Simulation summary

| Crystal | System | Functional | Remark | Result |
|---|---|---|---|---|
| a parallel bilayer of CdCl2 on ZrSe2 in AbC BcA stacking | sites lettered from the bottom, anions in capitals, strained to a common lattice | rev-vdW-DF2 | not checked against measurements; sensitive to the choice of valence shells | relative energy with respect to AbC AbC stacking 11.87 meV per unit cell; van der Waals gap (distance between facing atomic planes) 3.104 Å |
| P21/c Hf0.5Zr0.5O2 with 6.25% of the cations replaced by Ba, charge-balanced by O vacancies at 3.12% site concentration | polar-phase (001) in-plane lattice, ε_∥ = +2%, this phase in its lowest-energy epitaxial orientation, single quasirandom Hf15Zr15Ba2O62 supercell | HSE06 on r²SCAN+rVV10 geometries | not checked against measurements | total energy relative to the ferroelectric orthorhombic (Pca2_1) film -46.2 meV per formula unit |